DFT results

| crystal | space group | system | functional | atomic volume [Å³ per atom] |
|---|---|---|---|---|
| HgGaCl4 | P-1 | - | r2SCAN+D3(BJ) | 26.8 |
| hexagonal magnesium lutetium boride MgLu2B6 | No. 191 | ordered P6/mmm structure with 67% unlike-atom pairs | PBEsol | 10.5 |
| rhombohedral GeSn6C | No. 160 | pressure: 4 GPa | r²SCAN | 27.5 |
| tetragonal Cr-Mo-Au compound Cr2MoAu12 | No. 87 | - | PET-OMat-S (machine-learned potential) | 17.3 |